Computed values

According to r2SCAN+U, Mg7 Ni1 O16 Si4 (space group P-1) has a rate of change of the band gap with pressure of 13.3 meV/GPa, a calculated band gap volume deformation potential of -1.76 eV, a calculated volume deformation potential of the minimum direct band gap of -2.72 eV, a normalized volume derivative of the magnetic moment, (V/M)(dM/dV) of -0.01 and a bulk modulus B of 132 GPa.
At the r2SCAN+rVV10 level, C14H11NO3 (space group P2_1) shows a rate of change of the band gap with pressure of -189 meV/GPa, a calculated band gap volume deformation potential of 1.71 eV, a calculated volume deformation potential of the minimum direct band gap of 1.71 eV and a bulk modulus B of 9.1 GPa.
According to r2SCAN meta-GGA, ullmannite-type BiIrS has a rate of change of the band gap with pressure of 14.7 meV/GPa, a calculated band gap volume deformation potential of -2.02 eV, a calculated volume deformation potential of the minimum direct band gap of -0.88 eV and a bulk modulus B of 137 GPa.
According to r2SCAN+U, sodium nickel oxide (Na2NiO2) (space group Cmc2_1) has a rate of change of the band gap with pressure of 18.3 meV/GPa, a calculated band gap volume deformation potential of -1.46 eV, a calculated volume deformation potential of the minimum direct band gap of -1.52 eV and a bulk modulus B of 79.4 GPa.
At the r2SCAN meta-GGA level, barium bismuth vanadium oxide (Ba2BiV3O11) (space group P2_1/c) shows a rate of change of the band gap with pressure of 2.9 meV/GPa, a calculated band gap volume deformation potential of -0.18 eV, a calculated volume deformation potential of the minimum direct band gap of -0.38 eV and a bulk modulus B of 60.9 GPa.
At the r2SCAN meta-GGA level, Ag1 Cr1 Ge1 Se3 (space group Cmcm) shows a rate of change of the band gap with pressure of -11.7 meV/GPa, a calculated band gap volume deformation potential of 0.47 eV, a calculated volume deformation potential of the minimum direct band gap of -0.83 eV, a normalized volume derivative of the magnetic moment, (V/M)(dM/dV) of 0.22 and a bulk modulus B of 40.6 GPa.
At the r2SCAN meta-GGA level, barium lanthanum iridium oxide (Ba2LaIrO6) (space group P4_2/m) shows a rate of change of the band gap with pressure of -2.3 meV/GPa, a calculated band gap volume deformation potential of 0.31 eV, a calculated volume deformation potential of the minimum direct band gap of 0.68 eV, a normalized volume derivative of the magnetic moment, (V/M)(dM/dV) of 0.18 and a bulk modulus B of 132 GPa.
According to r2SCAN meta-GGA, silver mercury oxide (Ag2HgO2) (space group P4_32_12) has a rate of change of the band gap with pressure of 8.9 meV/GPa, a calculated band gap volume deformation potential of -0.44 eV, a calculated volume deformation potential of the minimum direct band gap of -0.44 eV and a bulk modulus B of 49.3 GPa.
According to r2SCAN+rVV10, Au1 P1 S2 (space group Cm) has a rate of change of the band gap with pressure of -20.9 meV/GPa, a calculated band gap volume deformation potential of 0.60 eV, a calculated volume deformation potential of the minimum direct band gap of 0.76 eV and a bulk modulus B of 28.9 GPa.
According to r2SCAN+rVV10, C16H20N8O8Zn (space group P-1) has a rate of change of the band gap with pressure of -91.2 meV/GPa, a calculated band gap volume deformation potential of 1.42 eV and a bulk modulus B of 15.6 GPa.
According to r2SCAN+rVV10, C32H20Cl4Cu2N2O8 (space group C2/m) has a rate of change of the band gap with pressure of -112 meV/GPa, a calculated band gap volume deformation potential of 1.30 eV, a calculated volume deformation potential of the minimum direct band gap of 1.27 eV and a bulk modulus B of 11.6 GPa.
According to r2SCAN+rVV10, C12H12CdN10O2 (space group P2_1/c) has a rate of change of the band gap with pressure of -31.9 meV/GPa, a calculated band gap volume deformation potential of 0.85 eV, a calculated volume deformation potential of the minimum direct band gap of 0.85 eV and a bulk modulus B of 26.8 GPa.
According to r2SCAN+rVV10, F9 N2 Rb3 (space group P321) has a rate of change of the band gap with pressure of -99.8 meV/GPa, a calculated band gap volume deformation potential of 0.81 eV, a calculated volume deformation potential of the minimum direct band gap of 1.19 eV and a bulk modulus B of 8.1 GPa.
According to r2SCAN meta-GGA, ordered Ba0.8Ca0.2ZrO3 (space group P4/mmm) has a rate of change of the band gap with pressure of 12.4 meV/GPa, a calculated band gap volume deformation potential of -2.03 eV and a bulk modulus B of 164 GPa.
According to r2SCAN+U+rVV10, Br3 Cl4 Cs1 W3 (space group P-31c) has a rate of change of the band gap with pressure of -49.5 meV/GPa, a calculated band gap volume deformation potential of 0.74 eV, a calculated volume deformation potential of the minimum direct band gap of 0.61 eV and a bulk modulus B of 14.9 GPa.
At the r2SCAN meta-GGA level, Cs1 O4 P1 Pb1 (space group Pnma) shows a rate of change of the band gap with pressure of -19.7 meV/GPa, a calculated band gap volume deformation potential of 0.47 eV, a calculated volume deformation potential of the minimum direct band gap of -0.34 eV and a bulk modulus B of 24.0 GPa.